Calculated properties

crystal, space group, system, theory, remark, highest Γ-point phonon frequency [1/cm]
CdRh2O4, Fd-3m, on the lattice of ZnRh2O4, GGA-PBE, without LO-TO splitting, 674